Crystal & Theory & Result \\
\hline
chemisorbed O on 1 ML Rh/Os(0001) & the mean of r2SCAN and BEEF-vdW & adsorption energy ΔE_O at θ = 1/4 ML -1.86 eV; oxygen adsorption energy for the coverage step from 1/4 to 1/2 ML -1.35 eV; energy of adsorption of additional oxygen from 1/2 up to 1 monolayer coverage -0.781 eV; work-function change Δφ at 1/4 monolayer 0.89 eV; vertical vibrational frequency of oxygen at a coverage of 1/4 monolayer 500 cm^-1; energy of surface–subsurface layer interchange in the presence of chemisorbed O 0.10 eV per atom \\
O/Be(0001) (ε = -1.5%) & r2SCAN (our DFT code, free layers: 2, k points: 12, layers: 4) & adsorption energy ΔE_O at θ = 1/4 ML -3.92 eV; oxygen adsorption energy for the coverage step from 1/4 to 1/2 ML -3.64 eV; energy of adsorption of additional oxygen from 1/2 up to 1 monolayer coverage -1.05 eV; work-function change Δφ at 1/4 monolayer 0.30 eV \\
O/Ru(0001) (ε = +1%) & PET-MAD (a learned potential) & adsorption energy ΔE_O at θ = 1/4 ML -3.73 eV; oxygen adsorption energy for the coverage step from 1/4 to 1/2 ML -3.43 eV; energy of adsorption of additional oxygen from 1/2 up to 1 monolayer coverage -2.46 eV; vertical vibrational frequency of oxygen at a coverage of 1/4 monolayer 504 cm^-1 \\
chemisorbed O on 1 ML Na/Y(0001) & PET-MAD (a learned potential) & adsorption energy ΔE_O at θ = 1/4 ML -6.43 eV; oxygen adsorption energy for the coverage step from 1/4 to 1/2 ML -6.78 eV; energy of adsorption of additional oxygen from 1/2 up to 1 monolayer coverage -6.64 eV; vertical vibrational frequency of oxygen at a coverage of 1/4 monolayer 263 cm^-1 \\
O/Zn(0001) (ε = +6%) & PET-MAD (a learned potential) & adsorption energy ΔE_O at θ = 1/4 ML -3.14 eV; oxygen adsorption energy for the coverage step from 1/4 to 1/2 ML -2.92 eV; energy of adsorption of additional oxygen from 1/2 up to 1 monolayer coverage -0.412 eV; vertical vibrational frequency of oxygen at a coverage of 1/4 monolayer 343 cm^-1 \\
oxygen on -2%-strained Re_ML/Pt/Pd(111) & r2SCAN (our DFT code) & adsorption energy ΔE_O at θ = 1/4 ML -3.38 eV; oxygen adsorption energy for the coverage step from 1/4 to 1/2 ML -3.40 eV; energy of adsorption of additional oxygen from 1/2 up to 1 monolayer coverage -3.13 eV; vertical vibrational frequency of oxygen at a coverage of 1/4 monolayer 537 cm^-1 \\
O/Co(0001) (ε = +3%) & BEEF-vdW (Quantum ESPRESSO) & adsorption energy ΔE_O at θ = 1/4 ML -2.73 eV; oxygen adsorption energy for the coverage step from 1/4 to 1/2 ML -1.97 eV; energy of adsorption of additional oxygen from 1/2 up to 1 monolayer coverage -1.15 eV; vertical vibrational frequency of oxygen at a coverage of 1/4 monolayer 446 cm^-1 \\
O/Rh(111) (ε = +0.7%) & r2SCAN (our DFT code, four layers) & adsorption energy ΔE_O at θ = 1/4 ML -2.11 eV; vertical vibrational frequency of oxygen at a coverage of 1/4 monolayer 467 cm^-1 \\
oxygen adlayer on an Al(ML)/Al/V(110) stack subjected to -0.5% strain & PET-MAD (a learned potential) & adsorption energy ΔE_O at θ = 1/4 ML -5.46 eV; oxygen adsorption energy for the coverage step from 1/4 to 1/2 ML -5.18 eV; energy of adsorption of additional oxygen from 1/2 up to 1 monolayer coverage -5.56 eV; vertical vibrational frequency of oxygen at a coverage of 1/4 monolayer 463 cm^-1 \\
oxygen on a monolayer of Ir on Ir on Pt(111) at +3% strain & PET-MAD (a learned potential) & adsorption energy ΔE_O at θ = 1/4 ML -3.19 eV; oxygen adsorption energy for the coverage step from 1/4 to 1/2 ML -2.43 eV; energy of adsorption of additional oxygen from 1/2 up to 1 monolayer coverage -1.82 eV; vertical vibrational frequency of oxygen at a coverage of 1/4 monolayer 380 cm^-1 \\
O$_{ads}$ on Ru(0001) covered with one monolayer of Ti (strain = +4%) & HSE06 (our DFT code) & adsorption energy ΔE_O at θ = 1/4 ML -7.03 eV; work-function change Δφ at 1/4 monolayer 0.26 eV \\
O/Ag(111) (ε = +5%) & r2SCAN (VASP, four layers) & adsorption energy ΔE_O at θ = 1/4 ML -0.757 eV; oxygen adsorption energy for the coverage step from 1/4 to 1/2 ML 0.223 eV; work-function change Δφ at 1/4 monolayer 1.04 eV; vertical vibrational frequency of oxygen at a coverage of 1/4 monolayer 309 cm^-1 \\